DFT results

Sn3GeO8 (P-4m2, no. 115) by HSE06 hybrid DFT → computed electronic band gap 2.82 eV
WMoSiGe3 (Cm, no. 8), +0.5% uniaxial strain along [100] by r2SCAN meta-GGA → unit-cell parameter a 8.781 Å, unit-cell edge length b 3.288 Å, lattice constant c 6.593 Å, crystal density 9.915 g/cc, nearest-neighbor distance averaged over all atoms 2.638 Å, minimum distance from Ge to its nearest neighbors 2.617 Å
cubic Na3Sb (Fm-3m), -1% uniaxial strain along [001] by r2SCAN meta-GGA → computed lowest direct band-gap energy E_dir 1.193 eV; vs lab value: unstrained Na3Sb (α, P63/mmc): band gap = 1.1 eV
Zr2HfS2Se4 (P3m1, no. 156) by TASK → conduction-band effective mass 0.59 m_0
AuGaO2 (R-3m), at 15 GPa by GGA-PBEsol → atomic volume 11.1 Å³ per atom
K2ThPbSeS3 (Pm) by PET-OMat-S (machine-learned potential) → G_H 20.02 GPa, aggregate Young's modulus Y (VRH) 50.17 GPa, Poisson's ratio (Voigt–Reuss–Hill average) 0.253, longitudinal sound velocity v_l (polycrystalline) 3.554 km s⁻¹, polycrystalline transverse sound velocity 2.044 km s⁻¹, Debye temperature from elastic wave velocities 217.5 K
Co2Ni3Ag (P4/mmm, no. 123) by EAM (force field) → minimum optical phonon frequency ω_min at the Γ point (imaginary modes negative) 72.55 1/cm
BaCaSr4In2O2 (I4/mmm), +3.38% shear strain between [001] and [100] by HSE06 hybrid DFT → minimum optical phonon frequency ω_min at the Γ point (imaginary modes negative) 20.45 1/cm